Computed values

Within r2SCAN, the (11-20) surface of InAlSb2 (R3m) (4.5 Å film) is found to have an electron affinity χ of 3.67 eV.
A sheet of 2H-SnS2 (P-3m1) (3 layers) was studied in PBE0@PBE, where its ionization potential equals 7.60 eV. Experiment gives SnS2 (P-3m1) an ionisation energy of 6.44 eV (single crystal, 300 K, slight surface contamination, possible band bending, XPS).
Within PET-OMat-S (machine-learned potential), orthorhombic RuCoAl (Cmcm) (remark: without LO-TO splitting) is found to have a highest optical phonon frequency at Γ of 397 cm-1.
Within r2SCAN, the (110) surface of NbRuSb half-Heusler (4.4-Å-thick slab) is found to have an electron affinity χ of 4.10 eV.
Within SCAN, a (001)-oriented slab of TiGeSi (thickness: approx. 9 Å, indexing: ordered cell, substitution: Pd for outermost Ge) is found to have a near-Fermi-level density of states (DOS, window half-width ≈ 0.2 eV) of 0.603 states/eV per atom.
Within r2SCAN, a neutral Sc vacancy (V_Sc) in orthorhombic YScInN3 (Imm2) (calculated in a cell of 30 atoms) (remark: doubtful: two programs disagree under PBEsol) is found to have a total magnetic moment per cell of 2.994 μ_B.
Within GLLB-SC, monoclinic Cd6TeSSe4 (Cm) is found to have a harmonic mean of the directional hole effective masses of 0.310 m₀.
The (001) surface of rock-salt ZnO (6.4-Å-thick slab) was studied in MS2, where its ionization potential equals 5.11 eV. When ZnO (P63mc) is measured, the ionisation energy is 7.92 eV.
The (10-10) surface of 4H-SiC (P63mc) (slab thickness 10.7 Å, H-passivated) was studied in PBEsol, where its electron affinity χ equals 2.52 eV.
Within r2SCAN, a neutral H interstitial in NbWSe4 (P-6m2) (24-atom cell, from the pure elements) (remark: doubtful: it includes the strain energy of another functional's geometry) is found to have a formation enthalpy of -0.66 eV.
A neutral Sn vacancy (V_Sn) in hexagonal KSnP (P63mc) (24 atoms per supercell, pure elements as reference) was studied in rSCAN (remark: doubtful: it includes the strain energy of another functional's geometry), where its formation enthalpy equals 2.80 eV.
The (10-10) surface of ε-TaN (P-62m) (6.0-Å-thick slab) was studied in PW91, where its near-Fermi-level density of states (DOS, window half-width ≈ 0.2 eV) equals 0.524 states/eV per atom.
A neutral Mo vacancy (V_Mo) (site 2 of 2) in trigonal MoSiC2 (P3m1) (32 atoms per supercell, pure elements as reference) was studied in LDA (remark: doubtful: it includes the strain energy of another functional's geometry), where its formation enthalpy equals 3.98 eV.
A neutral O vacancy (V_O) (site 1 of 7) in rhombohedral Mg3Zn4O7 (R3m) (calculated in a cell of 42 atoms) was studied in PBE, where its mean outward relaxation of the nearest neighbours around the defect equals -0.124 Å and its largest displacement magnitude among host-lattice atoms equals 0.172 Å.
Within PBE, monoclinic WMo3S2Se6 (Cm) is found to have a theoretical largest energy gap near the Fermi level of 0.724 eV and a theoretical highest occupied to lowest unoccupied eigenvalue gap of 0.724 eV.
orthorhombic Fe2PtPd (Pmmm) was studied in EAM (force field), where its mean atomic volume equals 13.0 Å^3/atom.
The (11-20) surface of rhombohedral Al2CS (R3m) (10.4-Å-thick slab) was studied in PBE, where its electron affinity χ equals 3.81 eV.
Within PBE, the (001) surface of monoclinic AuCu5 (P2/m) (19.3-Å-thick slab) is found to have a near-Fermi-level density of states (DOS, window half-width ≈ 0.2 eV) of 0.286 states/eV per atom.
hexagonal NbW2CN2 (P-6m2) was studied in LDA, where its bulk modulus K equals 402 GPa.
Within PBEsol, a neutral Mg vacancy (V_Mg) in CsCl-type MgAu (calculated in a cell of 32 atoms) is found to have a mean outward relaxation of the nearest neighbours around the defect of -0.025 Å and a largest displacement magnitude among host-lattice atoms of 0.047 Å.
Within PBE, tetragonal FePt2Hg (P4/mmm) is found to have a magnetization M of 0.91 μ_B/atom.
Within PBE, spinel FeIn2S4 is found to have a near-Fermi-level density of states (DOS, window half-width ≈ 0.4 eV) of 0.370 states/eV per atom, a spin polarization near the Fermi level of -97.47 % and a max. atomic spin moment m_s of 3.168 μ_B.
Within PBEsol, the (11-20) surface of SnGe2S3 (P3m1) (3.8 Å film) is found to have an electron affinity χ of 3.81 eV.
A 2D sheet of ZrTiSn2S8 was studied in LDA, where its theoretical E_gap equals 0.00 eV.